First-principles data

monoclinic lutetium tantalum selenide LuTaSe<sub>4</sub> in #13, at 2 GPa
functional: PBEsol
mean atomic volume: 23.0 Å³ per atom

triclinic Y<sub>2</sub>Au<sub>2</sub>ZnHg<sub>2</sub> intermetallic in #2, P-1 order with 75% unlike pairs
functional: PBEsol
mass per unit volume: 11.75 g/cm^3
mean NN distance: 2.743 Å
length of lattice vector a: 5.417 Å
b: 7.548 Å
c lattice constant: 8.212 Å